First-principles data

| crystal | symmetry | method | direct optical absorption onset E_onset at 1 μm⁻¹ [eV] | computed onset–gap separation (E_onset − E_gap) [eV] | direct optical absorption onset E_onset at 10 μm⁻¹ [eV] | α at 589 nm (direct transitions only) [per μm] | photovoltaic efficiency limit of a 0.5 μm film from direct optical transitions [%] |
|---|---|---|---|---|---|---|---|
| FrBi(SeO4)2 | R-3 | r²SCAN shifted to the HSE06 gap | 4.85 | 0.07 | 5.28 | 0.00 | 0.0 |
| Rb2TlCd2F7 | I4/mmm | r²SCAN shifted to the HSE06 gap | 6.27 | 0.56 | 6.34 | 0.00 | 0.0 |
| BaYGaS4 | P21/m | r²SCAN+rVV10 shifted to the HSE06 gap | 3.79 | 1.14 | 4.22 | 0.00 | 0.7 |
| δ′-SrSiO3 | P21/c | r²SCAN shifted to the HSE06 gap | 7.02 | 0.51 | 8.15 | 0.00 | 0.0 |